First-principles data

## SnInAuPd3 in P3m1, #156
RPBE results
formation energy: -0.41 eV per atom

## Al3As2Sb in P3m1, #156
GW (G0W0 from PBE) results
calculated lowest direct bandgap: 1.560 eV